First-principles data

Task: estimate the PBEsol result for Cs2SnPbCl6 (space group P4/mmm) (1/1 superlattice).
Answer: ΔEf -1.51 eV/atom

Q: What does SCAN give for Ta2SnSiC4 (space group P3m1) (1 + 1 superlattice) (remark: doubtful: it includes the strain energy of another functional's geometry)?
A: The ΔEf is 0.31 eV/atom.